Computed values

| crystal | functional | distance to the nearest Ta atom (at the easiest hop's saddle) [Å] | height above the clean surface's outermost atom (at the easiest hop's saddle) [Å] | Bader charge (at the easiest hop's saddle) [e] | magnitude of its Hirshfeld spin moment (at the easiest hop's saddle) [μB] |
|---|---|---|---|---|---|
| adsorbed Ga monomer on clean θ-TaN(0001) (Ta-terminated) | rev-vdW-DF2 | 2.65 | 2.16 | -0.14 | 0.00 |